{"formula": "cesium scandium silver chloride Cs2ScAgCl6", "sg": "P4/mmm", "xc": "GGA-PBEsol", "hole mass (harmonic mean over directions) [m_e]": 0.838}
{"formula": "Sn4Pb9Si3", "sg": "P3m1", "xc": "DFT-LDA", "computed band gap [eV]": 0.0}
{"formula": "Au-In-Sn compound AuInSn", "sg": "Amm2", "case": "+2% uniaxial strain parallel to [001]", "xc": "r²SCAN", "longest distance from Au to its first shell of neighbours [Å]": 2.911, "mean transverse strain [%]": -0.719}
{"formula": "barium hafnium tin oxide Ba3HfSn2O9", "sg": "Cmmm", "xc": "GGA-PBEsol", "volume [Å³ per atom]": 14}
{"formula": "ordered GaP0.5Sb0.5", "sg": "R-3m", "xc": "SCAN", "density of states at the Fermi level [states/eV per atom]": 0.406, "mean Fermi velocity [10⁵ m/s]": 11.93}
{"formula": "WGeSi", "sg": "Amm2", "case": "+2% uniaxial strain along [010]", "xc": "GGA-PBE", "energy relative to the unstrained cell [meV/atom]": 6.592, "uniaxial stress, positive in tension [GPa]": 7.290}
{"formula": "Lu2GeSiO7", "sg": "Pm", "xc": "GGA-PBE", "density [g/cm³]": 6.582, "mean distance to the nearest neighbour [Å]": 1.773, "lattice constant a [Å]": 5.154, "lattice constant b [Å]": 7.946, "lattice constant c [Å]": 7.389, "β of the conventional cell [°]": 110.2}
{"formula": "In4TeSe2S", "sg": "Fmm2", "case": "-3% biaxial strain in the (001) plane", "xc": "PET-OMAD-S (machine-learned potential)", "energy relative to the unstrained cell [meV/atom]": 10.49, "mean in-plane stress, positive in tension [GPa]": -2.159}
{"formula": "HfVSi4", "sg": "Amm2", "case": "at 20 GPa", "xc": "GGA-PBE", "lattice constant a [Å]": 3.519, "lattice constant b [Å]": 3.455, "lattice constant c [Å]": 12.97, "density [g/cm³]": 7.198, "mean distance to the nearest neighbour [Å]": 2.451, "shortest distance from V to its first shell of neighbours [Å]": 2.495}
{"formula": "ordered Sn0.25Si0.75O2", "sg": "C2", "xc": "GGA-PBE", "lattice constant a [Å]": 7.332, "lattice constant b [Å]": 7.303, "lattice constant c [Å]": 7.343, "density [g/cm³]": 2.796, "mean distance to the nearest neighbour [Å]": 1.657, "β of the conventional cell [°]": 90.44}
{"formula": "MgZnO2", "sg": "R-3m", "xc": "GGA-PBEsol", "static dielectric constant": 16}
{"formula": "GeSi7C7Sn", "sg": "P3m1", "case": "-0.5% uniaxial strain along [0001]", "xc": "r²SCAN", "density of states within about 0.4 eV of the Fermi level [states/eV per atom]": 0.123}